{"compound": "Rb2CrCl4", "space_group": "I4/mmm", "method": "HSE06 hybrid DFT", "remark": "without LO-TO splitting", "highest zone-center phonon [cm⁻¹]": 282}